Simulation summary

[HSE06 hybrid DFT] (100)-oriented orthorhombic VBiO3 surface in Pnma, no. 62, 8.4 Å film: calculated energy gap = 1.92 eV